Simulation summary

According to r2SCAN, Hf3GaGd2N3 in C2/m, no. 12 has a volume of 16.0 Å³ per atom.

At the r2SCAN+rVV10 level, PbHg3In2Te8 in P-4 shows a density of 6.96 g/cm³, an energy above competing phases of 70 meV/atom and a cohesive energy of 2.43 eV/atom.

According to r2SCANh, W7ULu15SbO48 in P1, no. 1 has a density of 9.64 g/cm³ and an energy above competing phases of 33 meV/atom.

According to r2SCAN with spin-orbit coupling, As4Se3S3 in Cm, no. 8 (temperature: 300, doping: 20) has a conductivity mass with 10²⁰ electrons per cm³ at 300 K of 0.31 mₑ, a peak power factor with electrons at 300 K for 10 fs of 9.0 μW/(cm K²), a peak power factor with electrons at 300 K for 10 fs along the best axis of 20.8 μW/(cm K²), a conductivity mass with 10²⁰ holes per cm³ at 300 K of 0.78 mₑ, a peak power factor with holes at 300 K for 10 fs of 16.0 μW/(cm K²) and a peak power factor with holes at 300 K for 10 fs along the best axis of 25.3 μW/(cm K²).

At the HSE06 level, Mo6ScMg2BiO24 in P21, no. 4 shows a calculated band gap of 2.71 eV.

At the r2SCAN+rVV10 level, AcNaS2 in R-3m, no. 166 shows a formation energy of -2.10 eV per atom.

According to r2SCAN+rVV10, GaMoGe2 in I4/mmm, no. 139 has a formation energy of 0.01 eV per atom.

At the r2SCAN+rVV10 level, Y2LiKGe2S6 in P21/m, no. 11 shows a volume of 23.0 Å³ per atom.

According to r2SCAN, VSrTlO5 in C2/c, no. 15 has a shear modulus of 27.5 GPa and a Young's modulus of 74.3 GPa.

According to r2SCAN, Bi2W2V3 in I4/mmm, no. 139 has a shear modulus of 36 GPa and a Young's modulus of 92 GPa.

At the r2SCAN level, Gd8CuGa7O24 in P21/c (remark: the magnetic order is undecided) shows a net magnetic moment of 0.65 μB per atom.

According to r2SCAN, Ga2Cu3Ni6Si in P-3m1, no. 164 has a formation energy of -0.27 eV per atom.

At the r2SCAN level, NiFe3Zr2 in P-43m, no. 215 shows a volume of 14.6 Å³ per atom.

At the HSE06 level, Ba3H2Si2O6 in Pmn21, no. 31 shows a calculated band gap of 6.55 eV.

At the r2SCAN+rVV10 level, SnPbK2Br2Cl4 in P1, no. 1 shows a volume of 31.6 Å³ per atom.

At the r2SCANh level, Sn6RhGa16SbO40 in P1, no. 1 shows a formation energy of -1.87 eV per atom.

At the r2SCAN level, BiNb6Te in P4mm, no. 99 shows a volume of 21.3 Å³ per atom.

According to r2SCAN, ZnSeO4 in I-4 has a net magnetic moment of 0.00 μB per atom.

According to r2SCAN, Al2GaP3 in Cmc21, no. 36 has a volume of 20.5 Å³ per atom.

According to r2SCAN+rVV10, Sc5Te4Se4(201) surface in C2/m, no. 12 has a surface energy of 0.60 J/m².

At the r2SCAN level, RbMg6BF16 in P-1, no. 2 shows a net magnetic moment of 0.00 μB per atom.

According to r2SCAN, KScHf3N5 in R3m has a density of 8.89 g/cm³, an energy above competing phases of 20 meV/atom, a cohesive energy of 6.58 eV/atom and a states at Fermi level of 0.11 per eV per atom.

According to r2SCAN, NiHf5Sb3(11-20) surface in P63/mcm, no. 193 (no spin) has a work function of 4.10 eV.

At the r2SCAN+D4 level, LaSiC6 in P6/mmm, no. 191 shows an energy above competing phases of 19 meV/atom and a states at Fermi level of 0.24 per eV per atom.

According to r2SCAN, AlCu14Sc(010) surface in Pmm2, no. 25 has an adsorption energy of H by r2SCAN of -0.61 eV, an adsorption energy of NH2 by r2SCAN of -0.84 eV and an adsorption energy of H less that of NH2 by r2SCAN of 0.23 eV.

According to r2SCAN, Cu9Ni2La3 in Immm, no. 71 has a net magnetic moment of 0.00 μB per atom.

According to r2SCAN+rVV10, tetragonal CdP2(001) surface has a semilocal ionisation energy of 4.82 eV and a semilocal electron affinity of 3.21 eV.

At the r2SCAN level, Al2Ag2O5 in C2/m, no. 12 shows a net magnetic moment of 0.00 μB per atom.

At the r2SCAN level, Al2ZnRu3Ti6 in I4/mmm, no. 139 shows a formation energy of -0.47 eV per atom.

At the r2SCAN level, Ni12Pd4B in Im-3m shows a volume of 11.4 Å³ per atom.

At the an optimally tuned hybrid with spin-orbit coupling level, β-GaS shows a calculated band gap of 3.02 eV. In experiments on it, the band gap is 2.5 eV.

According to the study of doping limits (r2SCAN, against HSE06's band edges), PtCdMgO4 in Cc, no. 9 has a p-type doping limit above the valence-band top of 1.05 eV, a n-type doping limit below the conduction-band bottom of 1.07 eV and a lower doping limit of 1.05 eV.